DFT results

amorphous oxide with a metal composition of In:Ga:Zn = 1:3:6, O atom (bonded to 4 Zn; 3.08 Å from the defect) at an O vacancy holding one H (charge +1; as H on metal; the missing O was bonded to 1 Ga and 3 Zn; nearest metals Zn at 1.8 Å, Zn at 1.9 Å, Zn at 2.3 Å, Ga at 2.8 Å and Zn at 3.3 Å) / r²SCAN (remark: such values missed their lab check; a learned potential made the glass; the sign means little, as η is near 1) / C_Q(¹⁷O) 2.15 MHz / asymmetry η$_Q$ of the quadrupole coupling tensor 0.97
gas-phase reaction CH2CHCHCH2 → CH2CCCH2 + H2 / RPBE//PBE0-D3(BJ) (remark: the same calculation in ωB97M-V missed its lab check on main-group barriers) / ΔH‡(298 K), single step 427.7 kJ/mol
MgO (space group #225), pure shear stress on the (110) plane in the [1-10] direction / r²SCAN (remark: past the first instability in r2SCAN) / minimum eigenvalue of the acoustic tensor at 17.5% shear strain 38.1 GPa / minimum eigenvalue of the acoustic tensor at 21% shear strain 21.9 GPa
CO adsorbed on the clean β-Si$_3$N$_4$(0001) surface, associative (non-dissociative) adsorption at 0.67 nm⁻² / r2SCAN+rVV10 (remark: the surface is metastable, as it has a lower form) / deformation energy of the substrate 2.13 eV / adsorbate strain energy (distortion/interaction analysis) 1.73 eV / adsorbate-surface interaction energy E$_{int}$ at the adsorbed geometry -5.86 eV / nonlocal correlation contribution to the adsorption energy (dispersion) -0.17 eV / ΔZPE_ads 0.12 eV / harmonic wavenumber of the highest-frequency adsorbate mode 1371 cm⁻¹